Simulation summary

Formula, Symmetry, System, experiment, Functional, Remark, Result
perovskite zinc metagermanate, Pnma, "Pt_Ge center, 1/8 substitution", -, PET-OMAD-S+D3(BJ) (machine-learned potential), -, substitution energy 4.1 eV
(101) In4 Mn1 Rh5 surface, P4/mmm, thickness t = 12.4 Å, -, PBEsol, -, net moment 0.4 μB/atom
S1 Sb1, P3̄m1, "Si_Sb center (site 2 of 3), 1/24 substitution", -, rVV10, -, lattice constant a 4.048 Å; lattice constant c 22.43 Å; mean distance from the doped site to its 6 nearest neighbours 2.772 Å; change in volume per atom 0.507 %
(110) chalcopyrite Ga₂AsSb surface, -, thickness t = 6.3 Å, "bulk GaAs0.5Sb0.5 (alloy, F-43m): band gap 0.81 eV", GW (G₀W₀@r2SCAN), -, computed band gap 1.0 eV
Cu3Au-type TaIr₃, -, "Bi_Ta center, 1/8 substitution", -, rMS-RPBEl, doubtful: it includes the strain energy of another functional's geometry, substitution energy 4.5 eV
Al4 N5 Sc1, I4̄m2, "Sr_Sc center, 1/5 substitution", -, PBEsol, -, net spin moment of the cell 1 μB; largest spin moment on one atom 0.127 μB
(101) C1 Hf2 In2 Ti4 surface, I4/mmm, thickness t = 19.6 Å, -, vdW-DF3-opt2, doubtful: it includes the strain energy of another functional's geometry, surface energy 1.8 J/m2
BaGa2Si2, Cmcm, "neutral Ga vacancy, 30-atom cell", -, r²SCAN, -, density of states within about 0.4 eV of the Fermi level 0.236 states/eV per atom
S5 Te3 Zn8, Cm, -, -, PET-OMAD-S (machine-learned potential), -, energy of formation -0.6 eV/atom
As1 B5 Cu10 In5 S19, P1, -, -, LDA, "doubtful: the moment doesn't fit the electron count, so bands are partly filled on this k-mesh", computed widest gap near the Fermi level 1.141 eV; computed gap between filled and empty levels 0.000 eV
YBr3, -, "neutral Br-on-Y antisite in a sheet, 32-atom cell, Br-rich", -, r2SCAN+rVV10, doubtful: it includes the strain energy of another functional's geometry, defect formation energy 1.6 eV
Br7 I1 Li2 Y2, Cm, -, -, rev-vdW-DF2, -, energy of mixing from LiYI4 and LiYBr4 in the P2/m structure 4.022 meV/atom
HfTiAl4, F-43m, "Pb substituting for Al, 1 in 32", -, r²SCAN, doubtful, substitution energy 2.6 eV
Al5 Ir1 Ni3 Pt1, P4mm, -, -, r²SCAN, -, computed band gap 0.0 eV
Ba3 Li1 Nb2 O9, P3̄m1, "neutral Li_Ba center (site 1 of 2), 45-atom supercell", -, HSEsol, -, density of states within about 0.4 eV of the Fermi level 0.501 states/eV per atom
Co1 Pd1 Pt1 V1, I4̄m2, "neutral v_Co center, 32-atom supercell", -, r²SCAN, doubtful, density of states within about 0.4 eV of the Fermi level 0.711 states/eV per atom; spin polarisation near the Fermi level -54.24 %; net spin moment of the cell 0.205 μB; largest spin moment on one atom 1.937 μB
(010) Ba3 F3 N1 surface, P2₁/m, thickness t = 6.0 Å, -, HSE06, -, electron affinity 1.7 eV
Nb2 Rh1 S6, -, "neutral V_Rh center in a sheet, 45-atom supercell", -, r2SCAN+SOC, -, density of states within about 0.4 eV of the Fermi level 0.387 states/eV per atom
Rb2ZrCl4Br2, C2/m, -, -, r²SCAN, doubtful, mean electron mass 1.95 m_e
Ba1 Ge2 Sr1, Pmc2₁, "K_Ba center, 1/8 substitution", -, PET-MAD-S 1.6 (machine-learned potential), -, substitution energy 1.1 eV
Ba1 Ge1 Zn1, P6₃/mmc, -, -, MS-B86bl, -, density of states within about 0.2 eV of the Fermi level 0.255 states/eV per atom
Pt3 S2 Se8 Sn2, P3m1, "Te_S center (next to 3 Pt), 1/6 substitution", -, rVV10, -, density of states within about 0.4 eV of the Fermi level 0.223 states/eV per atom
Mo₂S₃ (molybdenum sesquisulfide), P2₁/m, -, formation enthalpy -99 kcal/mol (298 K), r²SCAN, -, energy of formation -0.8 eV/atom
Co1 Fe1 Mn1 Pt1, P4mm, "Ni_Mn center (next to 1 Co, 8 Fe and 5 Mn), 16.7% Ni doping", -, PBEsol, -, lattice constant a 2.730 Å; lattice constant c 19.61 Å; mean distance from the doped site to its 14 nearest neighbours 2.583 Å; change in volume per atom 0.547 %